At the revPBE level, a thin film exposing the (0001) face of Pb (thickness of about 12 Å, with substitution of the outermost Pb by Na) (remark: doubtful) shows a density of states within about 0.2 eV of the Fermi level of 0.589 states/eV per atom.
According to Stillinger-Weber (force field), Zn4Hg5S3Te6 (P1) has a volume of 28.1 Å³ per atom.
At the DFT-PBE level, substitutional N on the O site in LiInO<sub>2</sub> (R-3m) (substituted fraction x = 1/14) shows a net spin moment of the cell of 1 μB and a largest spin moment on one atom of 0.620 μB.
According to DFT-PBE, Ga<sub>3</sub>AlAs<sub>4</sub>(0 1 0) surface (Cm) (film thickness 4.0 Å) has an electron affinity of 3.56 eV.